Simulation summary

When ScV2Ni2N5 [Cmmm, no. 65] is calculated with PBEsol (remark: doubtful: the cell and its end members may not have kept one structure), the energy of mixing from ScV4N5 and ScNi4N5 in the P4/mmm structure is -82.48 meV/atom.